Computed values

When rhombohedral Ti2Ni2AlP [R3m] is calculated with revPBE+U, the volume per atom is 14.5 Å3/atom.

We ran PBE+U on tetragonal EuOs4B4 [P42/n] and found that its total magnetic moment per atom is 0.72 μB/atom.

We ran PBEsol on orthorhombic Ti3Mo3Si4 [Amm2] (in the Ti3Mo3Ga4 lattice) and found that its ⟨d_NN⟩ is 2.540 angstrom and its Si-site bond length averaged over the 9 nearest neighbours is 2.595 angstrom.

We ran LAK on a sheet of NiBrI and found that its total magnetic moment per atom is 0.67 μB/atom.